At the PBEsol on r2SCAN+rVV10 geometries level, an isolated slab with 4 metal-atom layers built from bulk P42/nmc Hf0.5Zr0.5O2 in the (100) orientation (indexed on a 3.6 × 3.6 × 5.2 Å cell, Hf and Zr in alternate planes, bare) (remark: not checked against measurements) shows a polymorph energy of the bulk from which the slab was cut, measured from the monoclinic (P21/c) bulk of 106.7 meV per cation. At the one-shot HSE06 on r2SCAN+rVV10 orbitals and geometries level, a slab model of the orthorhombic Pca21 HfO2 (011) surface (free-standing, 8 cation layers) (polar axis c, with 4 H2O taken up on each face per 37 Å² cell) (remark: not checked against measurements) shows a polymorph energy of the bulk from which the slab was cut, measured from the monoclinic (P21/c) bulk of 71.9 meV per cation. According to r2SCAN+rVV10, a slab model of the orthorhombic Pca21 ZrO2 (010) surface (free-standing, 5 cation layers) (polar axis c, bare) (remark: not checked against measurements) has a polymorph energy of the bulk from which the slab was cut, measured from the monoclinic (P21/c) bulk of 34.8 meV per cation.